## Hf2Nb3C5 (space group C2/m), W substituting for Nb (site 2 of 2), 1 in 9
HSE results
density of states within about 0.4 eV of the Fermi level: 0.231 states/eV per atom

## RuPt (space group C2/m, No. 12), Pd at the Pt position (PdPt), 1 in 18
BEEF-vdW results
density of states within about 0.4 eV of the Fermi level: 1.032 states/eV per atom

## MnAl (space group Pm-3m, No. 221), Ni at the Mn position (NiMn), 1 in 16
HSE results
density of states within about 0.4 eV of the Fermi level: 0.283 states/eV per atom
spin polarisation near the Fermi level: -40.46 %
net spin moment of the cell: 54.73 μB
largest spin moment on one atom: 3.974 μB

## Zr3Zn3N (space group Fd-3m, No. 227), Sb at the Zn position (SbZn) (12-fold site), 1 in 12
r²SCAN results
density of states within about 0.4 eV of the Fermi level: 0.583 states/eV per atom